With DFT-r2SCAN, we obtain for Pt3Au5 (P4mm) a DOS within ~0.2 eV of E_F of 0.609 states/eV per atom.
With revPBE, we obtain for NaLiFe2P2 (P4mm) (+0.5% biaxial strain in the (001) plane) a DOS within ~0.2 eV of E_F of 0.442 states/eV per atom.
With DFT-PBE, we obtain for cubic perovskite barium ruthenate (Pm-3m, #221) (+0.75% shear deformation between [110] and [001]) a DOS within ~0.2 eV of E_F of 0.443 states/eV per atom, a spin polarization near E_F of -5.69 % and a maximum local spin moment of 1.463 μ_B.
Calculations on Pb2RuNbO6 (P4/mmm, #123) with DFT-PBE yield a DOS within ~0.2 eV of E_F of 0.281 states/eV per atom, a spin polarization near E_F of -50.36 % and a maximum local spin moment of 0.834 μ_B.
Calculations on VWN2 (Imm2) (+1.6% uniaxial strain along [001]) with r²SCAN+rVV10 yield a DOS within ~0.2 eV of E_F of 0.528 states/eV per atom and a Fermi velocity averaged over the Fermi surface of 3.808 10⁵ m/s.
With DFT-r2SCAN, we obtain for Cu2OSe (R-3m, #166) a DOS within ~0.2 eV of E_F of 0.426 states/eV per atom and a Fermi velocity averaged over the Fermi surface of 5.400 10⁵ m/s.
Calculations on TaCu (P4/mmm, #123) with DFT-r2SCAN yield a DOS within ~0.2 eV of E_F of 0.818 states/eV per atom.
Calculations on L12 Ni3Ge with DFT (LDA) (remark: doubtful) yield a DOS within ~0.2 eV of E_F of 0.463 states/eV per atom.
Calculations on WSiC2 (P-4m2) with DFT-PBE yield a DOS within ~0.2 eV of E_F of 0.681 states/eV per atom and a Fermi velocity averaged over the Fermi surface of 4.035 10⁵ m/s.
With PW91, we obtain for a 2D form of Ge2P2Te (remark: doubtful) a DOS within ~0.2 eV of E_F of 0.368 states/eV per atom.
With WC, we obtain for BaSrNb2O6 (P4/mmm, #123) (under 10 GPa pressure) a DOS within ~0.2 eV of E_F of 0.241 states/eV per atom.
With DFT-PBEsol, we obtain for MgZrRuGa (F-43m, #216) a DOS within ~0.2 eV of E_F of 0.615 states/eV per atom and a Fermi velocity averaged over the Fermi surface of 4.391 10⁵ m/s.
With DFT (LDA), we obtain for Ag2Cu2PBr (P4mm, #99) (in the unit cell of Ag2Cu2PCl) a DOS within ~0.2 eV of E_F of 0.138 states/eV per atom.
With DFT-r2SCAN, we obtain for ZrTiSe4 (R-3m, #166) a DOS within ~0.2 eV of E_F of 0.453 states/eV per atom.
With AM05, we obtain for IrSi2 (Fm-3m, #225) (-1.2% strain applied along the [001] axis) a DOS within ~0.2 eV of E_F of 0.342 states/eV per atom and a Fermi velocity averaged over the Fermi surface of 8.145 10⁵ m/s.
With LDA+SOC, we obtain for Zr2PtNi (Amm2) (+1.5% biaxial strain in the (001) plane) a DOS within ~0.2 eV of E_F of 0.715 states/eV per atom and a Fermi velocity averaged over the Fermi surface of 3.070 10⁵ m/s.